Computed values

Within MACE-MPA-0 (machine-learned potential), rhombohedral Pt3Pd2 [#166] (remark: without LO-TO splitting) is found to have a highest Γ-point phonon frequency of 189 1/cm.

Within SevenNet-l3i5+D3(BJ) (machine-learned potential), rhombohedral CeZrO2S2 [#160] (remark: without LO-TO splitting) is found to have a highest Γ-point phonon frequency of 509 1/cm.